- Ge-Si bond oxidation in an aqueous medium with H₂O₂ as the oxidizing agent (SiGe represented by a Ge(SiH₃)₂(OH)-SiH₃ cluster), reactants plus 3 explicit H2O, etchant conc. 1 M, multistep oxidative route: ωB97M-V/C-PCM//B3LYP-D4 (remark: this method missed its lab check) Gibbs energy change ΔG for forming the prereaction complex from the separated reactants at 25 °C 17.4 kJ/mol, relative Gibbs free energy of TS1 (Si-O bond forming and 2 H transfers, 25 °C, separated reactants set to zero) 81.4 kJ/mol, Gibbs free energy of the first intermediate (bond intact) relative to the separated reactants at 25 °C 49.6 kJ/mol, Gibbs free energy change ΔG on going from the separated reactants to the second TS (Ge–Si scission) at 25 °C 81.2 kJ/mol, relative Gibbs free energy of intermediate 2 at 25 °C (bond broken and not replaced, separated reactants = 0) 41.8 kJ/mol, Gibbs energy of the third transition state relative to the separated reactants (Ge-O forms, O-O breaks and 2 H transfers, 25 °C) 104.8 kJ/mol
- aqueous cleavage of the Si-O bond of Si(OH)3-OAl(OH)3⁻ (a cluster model of a silicate of Al) by OH⁻, explicit solvation by 3 further H2O, 1 mol dm⁻³ etchant, by an associative mechanism: PBE0-D3(BJ)/SMD//B3LYP-D4 (remark: this method missed its lab check; continuum solvation is poor at so high a charge; includes the metal's uptake of water; the metal may hold too few waters; forms with a further bridge, which can be much lower, were left out) Gibbs energy change ΔG for forming the prereaction complex from the separated reactants at 25 °C -0.2 kJ/mol, Gibbs energy of activation Δ‡G for TS1 measured from the isolated reactants (formation of the Si-O bond, 25 °C) 61.9 kJ/mol, G_rel of the 1st intermediate (adduct, T = 25 °C, referenced to separated reactants) 50.3 kJ/mol, Gibbs free energy change from the separated reactants to the second intermediate, an adduct, at 25 °C 76.5 kJ/mol, Gibbs free energy change from the separated reactants to the product complex at 25 °C 15.5 kJ/mol
- the aqueous oxidation of the Si-Si bond of Si(SiH3)2(OH)-SiH3 (a cluster model of silicon) by H2O2 with F⁻, 3 further explicit waters, etchant at 1 mol/L, its parts already together, multistep oxidation: PBE0-D3(BJ)/SMD//B3LYP-D4 (remark: this method missed its lab check) Gibbs energy change ΔG for forming the prereaction complex from the separated reactants at 25 °C 4.6 kJ/mol, ΔG_TS1 referenced to the separate reactants (Si–O bond making and H transfer, T = 25 °C) 58.2 kJ/mol, ΔG(INT) vs. separated reactants (bond intact, 25 °C) 56.1 kJ/mol, ΔG(TS2) vs. separated reactants (Si–O formation, Si–Si and O–O scission, H transfer, 25 °C) 70.9 kJ/mol, Gibbs free energy change from the separated reactants to the product complex at 25 °C -476.9 kJ/mol
- Si-O scission by HOAc (aqueous, SiO₂ modeled as the cluster Si(OH)₃-OSiH₃), explicit solvation by 3 further H2O, 1 mol dm⁻³ etchant, by an associative mechanism: ωB97M-V/C-PCM//B3LYP-D4 (remark: this method missed its lab check) Gibbs energy change ΔG for forming the prereaction complex from the separated reactants at 25 °C 16.9 kJ/mol, Gibbs energy of activation Δ‡G for TS1 measured from the isolated reactants (formation of the Si-O bond, 25 °C) 88.0 kJ/mol, free energy of the adduct intermediate relative to the isolated reactants at 25 °C 80.2 kJ/mol, Gibbs free energy change from the separated reactants to the product complex at 25 °C 53.1 kJ/mol
- the aqueous cleavage of the Ge-Ge bond of GeH2F-GeH3 (a cluster model of germanium) by OH⁻, 3 further explicit waters, etchant at 1 mol/L, associative path: LC-ωPBE-D3(BJ)/SMD//B3LYP-D4 (remark: this method missed its lab check) Gibbs energy change ΔG for forming the prereaction complex from the separated reactants at 25 °C 37.3 kJ/mol, G_rel of the 1st intermediate (adduct, T = 25 °C, referenced to separated reactants) -0.7 kJ/mol, Gibbs energy of the 2nd intermediate with respect to the infinitely separated reactants at 25 °C (bond ruptured, new group attached to the centre) 77.1 kJ/mol, G(TS3, H transfer) − G(isolated reactants) at 25 °C 88.1 kJ/mol, Gibbs free energy change from the separated reactants to the product complex at 25 °C -5.7 kJ/mol
- the aqueous oxidation of the Ge-H bond of Ge(GeH3)2(OH)-H (a cluster model of germanium) by HO2⁻, 3 further explicit waters, etchant at 1 mol/L, one-step oxidation: ωB97M-V/SMD//B3LYP-D4 (remark: this method missed its lab check) Gibbs energy change ΔG for forming the prereaction complex from the separated reactants at 25 °C 15.0 kJ/mol, Gibbs free energy change from the separated reactants to the product complex at 25 °C -361.9 kJ/mol
- aqueous Si(OH)₃-SnH₃ + HF₂⁻ reaction (Si–Sn cleavage, SiGeSn cluster model), explicit solvation by 3 further H2O, 1 mol dm⁻³ etchant, by an associative mechanism: LC-ωPBE-D3(BJ)/SMD//B3LYP-D4 (remark: this method missed its lab check) Gibbs energy change ΔG for forming the prereaction complex from the separated reactants at 25 °C 14.6 kJ/mol, Gibbs energy of activation Δ‡G for TS1 measured from the isolated reactants (formation of the Si-F bond, 25 °C) 48.9 kJ/mol, G_rel of the 1st intermediate (adduct, T = 25 °C, referenced to separated reactants) 40.8 kJ/mol, Gibbs energy of the 2nd intermediate with respect to the infinitely separated reactants at 25 °C (bond ruptured, new group attached to the centre) 0.3 kJ/mol, G(TS3, H transfer) − G(isolated reactants) at 25 °C 4.6 kJ/mol, Gibbs free energy change from the separated reactants to the product complex at 25 °C -83.7 kJ/mol
- Si–O bond cleavage in Si(OH)₃-OSiH₃ (SiO₂ cluster model) by HF with H₃PO₄ in aqueous solution, with 3 extra water molecules treated explicitly, 1 mol L⁻¹ preassembled etchant, via an associative pathway: PBE0-D3(BJ)/SMD//B3LYP-D4 (remark: this method missed its lab check) Gibbs energy change ΔG for forming the prereaction complex from the separated reactants at 25 °C 10.2 kJ/mol, Gibbs energy of activation Δ‡G for TS1 measured from the isolated reactants (formation of the Si-F bond, 25 °C) 49.8 kJ/mol, G_rel of the 1st intermediate (adduct, T = 25 °C, referenced to separated reactants) 30.8 kJ/mol, Gibbs free energy change from the separated reactants to the second intermediate, an adduct, at 25 °C 40.7 kJ/mol, Gibbs free energy change from the separated reactants to the product complex at 25 °C 14.6 kJ/mol
- the aqueous cleavage of the Ge-O bond of GeH2(GeH3)-OH (a cluster model of germanium) by HF2⁻, 3 further explicit waters, etchant at 1 mol/L, associative path: ωB97M-V/C-PCM//B3LYP-D4 (remark: this method missed its lab check) Gibbs energy change ΔG for forming the prereaction complex from the separated reactants at 25 °C 23.1 kJ/mol, free energy of the adduct intermediate relative to the isolated reactants at 25 °C 25.9 kJ/mol, Gibbs free energy change from the separated reactants to the product complex at 25 °C 9.3 kJ/mol
- aqueous cleavage of the B-N bond of B(OH)2-NHBH2 (a cluster model of boron nitride) by HF with H3O⁺, with 3 extra water molecules treated explicitly, 1 mol L⁻¹ preassembled etchant, via an associative pathway: ωB97M-V/C-PCM//B3LYP-D4 (remark: this method missed its lab check) Gibbs energy change ΔG for forming the prereaction complex from the separated reactants at 25 °C 21.6 kJ/mol, ΔG_TS1 referenced to the separate reactants (B–F bond making and H transfer, T = 25 °C) 63.7 kJ/mol, G_rel of the 1st intermediate (adduct, T = 25 °C, referenced to separated reactants) 47.5 kJ/mol, Gibbs free energy change from the separated reactants to the second intermediate, an adduct, at 25 °C 21.4 kJ/mol, G(TS3, H transfer) − G(isolated reactants) at 25 °C 58.0 kJ/mol, Gibbs free energy change for forming the third intermediate (adduct) from the isolated reactants at 25 °C 40.8 kJ/mol
- the aqueous cleavage of the Si-Si bond of Si(GeH3)(SiH3)(OH)-SiH3 (a cluster model of SiGe) by F⁻, 3 further explicit waters, etchant at 1 mol/L, associative path: LC-ωPBE-D3(BJ)/SMD//B3LYP-D4 (remark: this method missed its lab check) Gibbs energy change ΔG for forming the prereaction complex from the separated reactants at 25 °C 21.1 kJ/mol, Gibbs energy of activation Δ‡G for TS1 measured from the isolated reactants (formation of the Si-F bond, 25 °C) 56.1 kJ/mol, G_rel of the 1st intermediate (adduct, T = 25 °C, referenced to separated reactants) 39.2 kJ/mol, relative Gibbs energy of TS2 (Si-Si cleavage, 25 °C, separated reactants = 0) 89.8 kJ/mol, Gibbs energy of the 2nd intermediate with respect to the infinitely separated reactants at 25 °C (bond ruptured, new group attached to the centre) 76.9 kJ/mol, Gibbs free energy change from the separated reactants to the product complex at 25 °C -39.5 kJ/mol
- the aqueous cleavage of the In-N bond of In(OH)2(H2O)-NHIn(OH)2(H2O) (a cluster model of InN) by acid hydrolysis with H3O⁺, 3 further explicit waters, etchant at 1 mol/L, hydrolysis: PBE0-D3(BJ)/SMD//B3LYP-D4 (remark: this method missed its lab check; includes the metal's uptake of water; the metal may hold too few waters; forms with a further bridge, which can be much lower, were left out) Gibbs energy change ΔG for forming the prereaction complex from the separated reactants at 25 °C -68.6 kJ/mol, Gibbs energy of the transition state relative to the separated reactants (In-N breaks and 2 H transfers, 25 °C) 3.3 kJ/mol, Gibbs free energy change from the separated reactants to the product complex at 25 °C -67.9 kJ/mol
- H₃O⁺-mediated Si–C bond hydrolysis in SiF₃–CH₃ (low-k SiCOH cluster model) in aqueous solution, explicit solvation by 4 further H2O, 1 mol dm⁻³ etchant, by an associative mechanism: LC-ωPBE-D3(BJ)/SMD//B3LYP-D4 (remark: this method missed its lab check; probably too high, as the hydronium must stay beside the bond) Gibbs energy change ΔG for forming the prereaction complex from the separated reactants at 25 °C 31.7 kJ/mol, ΔG_TS1 referenced to the separate reactants (Si–O bond making and H transfer, T = 25 °C) 74.6 kJ/mol, free energy of the adduct intermediate relative to the isolated reactants at 25 °C 68.0 kJ/mol, Gibbs energy of the second transition state relative to the separated reactants (Si-O forms, Si-C breaks and H transfer, 25 °C) 168.0 kJ/mol, Gibbs free energy change from the separated reactants to the product complex at 25 °C -35.3 kJ/mol
- water attack facilitated by H₂SO₄(aq) on the SiN_x model cluster Si(NH₂)₃-NHSiH₃ with rupture of the Si–N bond, with 3 extra water molecules treated explicitly, 1 mol L⁻¹ preassembled etchant, via an associative pathway: ωB97M-V/C-PCM//B3LYP-D4 (remark: this method missed its lab check) Gibbs energy change ΔG for forming the prereaction complex from the separated reactants at 25 °C -31.8 kJ/mol, Gibbs energy of activation Δ‡G for TS1 measured from the isolated reactants (formation of the Si-O bond, 25 °C) -30.5 kJ/mol, G_rel of the 1st intermediate (adduct, T = 25 °C, referenced to separated reactants) -57.8 kJ/mol, Gibbs free energy change from the separated reactants to the second intermediate, an adduct, at 25 °C -89.2 kJ/mol, G(TS3, H transfer) − G(isolated reactants) at 25 °C -84.3 kJ/mol, Gibbs free energy change for forming the third intermediate (adduct) from the isolated reactants at 25 °C -103.5 kJ/mol
- H₃O⁺-mediated Si–N bond hydrolysis in Si(OH)₃–NHBH₂ (SiBN cluster model) in aqueous solution, explicit solvation by 3 further H2O, 1 mol dm⁻³ etchant, by an associative mechanism: LC-ωPBE-D3(BJ)/SMD//B3LYP-D4 (remark: this method missed its lab check; probably too high, as the hydronium must stay beside the bond) Gibbs energy change ΔG for forming the prereaction complex from the separated reactants at 25 °C 30.0 kJ/mol, Gibbs energy of activation Δ‡G for TS1 measured from the isolated reactants (formation of the Si-O bond, 25 °C) 95.4 kJ/mol, free energy of the adduct intermediate relative to the isolated reactants at 25 °C 71.9 kJ/mol, Gibbs free energy of TS2 (Si–N bond cleavage with 2 H transfers) relative to the separated reactants at 25 °C 70.7 kJ/mol, Gibbs free energy change from the separated reactants to the product complex at 25 °C 3.3 kJ/mol
- Si–O bond hydrolysis of the low-k SiCOH model cluster Si(CH₃)(OH)₂-OSiH₃ in liquid water, pure water, 3 explicit water molecules added, via the associative pathway: ωB97M-V/C-PCM//B3LYP-D4 (remark: this method missed its lab check) Gibbs energy change ΔG for forming the prereaction complex from the separated reactants at 25 °C 11.5 kJ/mol, free energy of the adduct intermediate relative to the isolated reactants at 25 °C 113.4 kJ/mol, Gibbs free energy change from the separated reactants to the product complex at 25 °C 26.9 kJ/mol